First-principles data

ZnHgSe2 [#156] | r2SCAN | lowest optical phonon frequency at Γ (imaginary shown as negative) 16.85 cm⁻¹
Cu2CdSiSe4 [I-42m] | PBEsol | lowest optical phonon frequency at Γ (imaginary shown as negative) 43.40 cm⁻¹
Ca2Co4B4ON [Cmmm], +2.4% uniaxial strain along [100] | PBEsol | lowest optical phonon frequency at Γ (imaginary shown as negative) 165.3 cm⁻¹
Al3NiRu2 [#164], under biaxial strain of +4.5% in the (0001) plane | SevenNet-0 (machine-learned potential) | lowest optical phonon frequency at Γ (imaginary shown as negative) 44.34 cm⁻¹